Calculated properties

Calculations on the F_{O} defect in trigonal Sm2O2CN2 in P-3m1, no. 164 (growth conditions most conducive to defect formation) with r2SCAN with HSE06 band edges yield an E_f(q = +1, E_F = E_VBM) of -2.76 eV. Calculations on the Tm_{Zn} defect in cubic zinc(II) oxide (ZnO) in F-43m, no. 216 (growth conditions most conducive to defect formation) with r2SCAN with HSE06 band edges (remark: further charges may be stable) yield an E_f(q = +1, E_F = E_VBM) of -1.25 eV and an E_f(q = 0, E_F = E_VBM) of 1.12 eV. Calculations on Al on Si's site in Cu2MgSiTeSe3 in Cm (in the growth that favours it most) with r2SCAN with HSE06 band edges yield an E_f(q = 0, E_F = E_VBM) of 0.91 eV and an E_f(q = -1, E_F = E_VBM) of 0.99 eV. Calculations on Ga vacancy in CuCdGaS3 in Cm (in the growth that favours it most) with r2SCAN with HSE06 band edges (remark: further charges may be stable) yield an E_f(q = +1, E_F = E_VBM) of 2.27 eV, an E_f(q = -1, E_F = E_VBM) of 2.29 eV, an E_f(q = -2, E_F = E_VBM) of 2.82 eV and an E_f(q = -3, E_F = E_VBM) of 4.22 eV.